First-principles data

[MS2] Zn3Cd2HgS6 (space group Pm, No. 6): energy of mixing from Cd5HgS6 and Zn5HgS6 in the Pm structure = 7.776 meV/atom